| Compound | Space group | Case | expt. | Functional | Remark | Work function Φ [eV] |
|---|---|---|---|---|---|---|
| hcp La | P63/mmc | (0001) surface, 14.9 Å film | La (α, hexagonal, P63/mmc): work function = 3.5 eV | r2SCAN | - | 3.19 |
| trigonal Mo₃CrN₄(101̄0) surface | P3̄m1 | 7.4 Å film | - | LDA | doubtful | 5.24 |
| TaInSe2 | P-6m2 | (11-20) surface, 8.5 Å film | - | PBE | - | 4.27 |
| orthorhombic WOS(1 0 0) surface | Cmmm | 13.8 Å film | - | PW91 | - | 4.76 |